Computed values

[r2SCAN+rVV10] Ca3O(OH)4 (P-3m1): energy of formation = -2.2 eV per atom
[the learned potential PET-OMATPES, at its own relaxed structure and not DFT's] NaLaCrRuO6 (P2_1): volume in a learned potential, at its own relaxed structure = 11.46 Å³ per atom, formation energy in a learned potential, at its own relaxed structures = -2.305 eV per atom, energy above rivals in a learned potential, at its own relaxed structures = 22 meV per atom
[GGA-PBE] orthorhombic Ca2Sn: volume = 32 Å³ per atom
[r2SCAN+rVV10] VBr4 (P2/m): density = 4.48 g/cm³, energy above competing phases = 2 meV/atom, cohesive energy = 3.10 eV/atom
[r²SCAN] YZrO2N (C2/c): density = 5.39 g/cm³, energy above competing phases = 60 meV/atom, cohesive energy = 7.16 eV/atom
[r²SCAN] LaZnIn (P63/mmc): volume = 26 Å³ per atom
[r²SCAN] Re2OsIrB2 (P3m1), without spin polarization: bulk modulus = 375 GPa
[r²SCAN] CsMnO2 (I-42d): volume = 19 Å³ per atom